crystal  system  method  remark  length of the hop over the barrier [Å]  largest net move of an atom of the glass in the hop over the barrier [Å]  barrier of that single hop from its shallower side (at coarser settings) [eV]  barrier of that single hop from its deeper side (at coarser settings) [eV]
normal-density amorphous SiO2 generated by bond switching  one Ne atom, at one cell's bottleneck, in a ring of 8 Si and 8 O atoms, centred 2.15 Å from the nearest atom of the undisturbed glass, closest contact Ne to O 2.43 Å  r²SCAN+rVV10  the glass is a bond-switching model  6.2  0.0  0.54  0.54